TaNbC in P2/m, +0.5% biaxial strain in the (001) plane
functional: PBEsol
lattice parameter along the a axis: 4.957 Å
length of lattice vector b: 3.118 Å
unit cell dimension c: 5.353 Å
crystal density: 11.48 g/cm^3
average distance from each atom to its closest neighbor: 2.178 Å
smallest first-neighbour distance of carbon: 2.176 Å